1. TaRhCu4 [F-43m], Pt substituting for Rh, 1 in 4: r²SCAN substitutional energy -0.35 eV
2. LaYO3 [P-6m2], Cl substituting for O, 1 in 18: r²SCAN substitutional energy 3.08 eV
3. In2Al5P2As5 [Cm], point defect Hg_In (next to 4 As), substituted fraction x = 1/6: DFT-LDA (remark: doubtful: it includes the strain energy of another functional's geometry) substitutional energy 1.09 eV
4. SnGe2 [Cm], point defect Sb_Ge (site 6 of 8), substituted fraction x = 1/24: r²SCAN substitutional energy 0.51 eV